First-principles data

Crystal  System  Theory  Remark  Initial-state part of the O 1s shift (relative to the substrate's own line) [eV]
pristine hexagonal La₂O₃(0001)  O atom (bonded to H and C, and to 2 La of the surface) of intact adsorbed HCOOH, surface coverage 0.83 nm⁻²  r²SCAN ΔSCF on r²SCAN+rVV10 geometries  its lab check passed, but had no case like this; the substrate's O line converged slowly; at best metastable, as a reacted form is lower; a bond of the surface opens  2.36